CrAl3 (I4/mmm), -1% uniaxial strain along [001]; DFT-LDA (remark: not the ground state); total energy per atom referenced to zero strain: 0.762 meV/atom; σ (uniaxial, tension positive): -1.744 GPa
Pd<sub>2</sub>Co<sub>3</sub>Ni<sub>2</sub> (R3m), -3% biaxial strain in the (11-20) plane; MACE-MPA-0 (machine-learned potential); total energy per atom referenced to zero strain: 26.09 meV/atom; average in-plane normal stress (+ tensile, − compressive): -11.44 GPa
Sc<sub>2</sub>Fe<sub>2</sub>CoAl (C2/m), +2% biaxial strain in the (100) plane; SevenNet-l3i5 (machine-learned potential); total energy per atom referenced to zero strain: 5.358 meV/atom; average in-plane normal stress (+ tensile, − compressive): 2.886 GPa
Ga<sub>5</sub>Al<sub>3</sub>Te<sub>3</sub>Se<sub>5</sub> (P3m1), +3.6% shear strain between [11-20] and [1-100]; MACE-MPA-0+D3(BJ) (machine-learned potential); total energy per atom referenced to zero strain: 2.705 meV/atom; shearing stress: 0.901 GPa